First-principles data

According to TASK, interstitial H near the interface of nitrided SiO2 on 4H-SiC(11-20) (1.5 Å into the amorphous SiO2 from interface 2, bonded to 1 N at charge +1, bonded to 1 Si at charge -1) (remark: one site in one model; a metastable level in HSE06; the defect moves or rebonds away from this site; the same calculation in HSE06 missed its lab check) has a Fermi level above the 4H-SiC VBM at which charge states 0 and -1 have equal formation energy of 1.23 eV.